| crystal | symmetry | case | theory | remark | result |
|---|---|---|---|---|---|
| CoSi2 | Fm-3m, No. 225 | Au diffusion by exchange with a vacancy, Si sublattice, paired with V_Si, rich limits at the elemental references or the onset of spontaneous vacancy formation, other compounds not considered | RPBE on r2SCAN geometries | the same calculation in r2SCAN missed its lab check; diffusion in real samples may be far faster | Co-rich activation energy for diffusion via equilibrium vacancies 1.78 eV; Si-rich activation energy for diffusion via equilibrium vacancies 2.40 eV |
| amorphous In-Ga-Zn-O (In:Ga:Zn = 2:1:2) | - | Ga atom (neighbours O at 1.80, 1.83 and 1.84 Å; nearest metal Zn at 3.08 Å; 1.89 Å from the defect) at an O vacancy (charge +1; the missing O was bonded to 2 Ga and 1 Zn; nearest metals Ga at 1.6 Å, Ga at 1.9 Å, Zn at 2.1 Å, Zn at 3.0 Å and In at 3.2 Å) | LAK on r2SCAN geometries | a learned potential made the glass; this form is never the stable one in HSE06 | s-like net spin within the atom's PAW radius 0.015 electrons; atomic p spin population (PAW sphere) 0.037 electrons; d-projected spin population within the atomic PAW sphere 0.012 electrons |
| the gas-phase reaction MoCl5(NHMe2) → MoCl5 + HNMe2 | - | - | a collision-limit estimate on CCSD(T)//PBE0-D3(BJ) | not checked against measurements | log10(k∞,max/s⁻¹) at 200 °C 5.3; log10(k∞,max/s⁻¹) at 300 °C 7.7; log10(k∞,max/s⁻¹) at 400 °C 9.3 |
| the gas-phase dissociative electron attachment e⁻ + GeF2(NH2) → GeF2 + NH2⁻ | - | - | CCSD(T)//ωB97X-D3(BJ) | not checked against measurements | thermochemical onset at 0 K 0.63 eV |
| gaseous SbEtCl2 | - | - | PBE0-D3(BJ) | - | dipole moment of the molecule, μ 3.08 D; ε_HOMO -7.47 eV; calculated E_LUMO − E_HOMO 5.90 eV; E_ZPE 177.2 kJ/mol; standard entropy S° at 298 K 378 J/(mol K); harmonic frequency of the strongest IR band 350 cm-1 |
| N on Si's site near the interface of Al2O3 on Si(001) | - | 3.5 Å deep in Si, interface 1, top Al2O3/Si(001) interface | HSE | one site in one model; includes a wider rearrangement of the stack; this method missed its lab check | +1/0 CTL with respect to the VBM of Si 0.50 eV |
| Si3N4 | - | recoiling N atom, β-Si3N4 structure, off the threefold axes, bonded to 3 Si, 182-atom cell at 0 K, kicked about 3° off [0001], 34° from pointing at a bonded neighbour, on a line that passes 0.1 Å from the N atom 2.9 Å ahead, one trajectory after a recoil of 29.7 eV | r2SCAN molecular dynamics | - | number of nitrogen vacancies remaining 1; number of silicon vacancies remaining 0.00; final N_int + N_off-site + N_antisite 2; number of same-species replacements 0.00; final distance of the primary recoil atom from its original lattice site 2.0 Å |
| Al3Pt2 | P-3m1, No. 164 | Pt self-interstitial | GGA-PBEsol | the same calculation in r2SCAN missed its lab check on diffusion in compounds; a lower path may exist | migration energy along the c axis 3.12 eV; activation energy for diffusion along c (formation + migration), stoichiometric crystal at 300 °C 4.34 eV |